DFT results

Formula & Space group & System & Theory & Result \\
\hline
rhombohedral KPF$_6$ (potassium hexafluorophosphate) & R-3 & - & HISS & calculated smallest direct gap 11.43 eV; orientationally averaged effective hole mass (harmonic average) 6.179 m_e \\
monoclinic C$_4$H$_2$N$_2$O$_4$ & P2$_1$/c & external pressure of 4.5 GPa & HSE06+D3(BJ) & calculated smallest direct gap 3.632 eV \\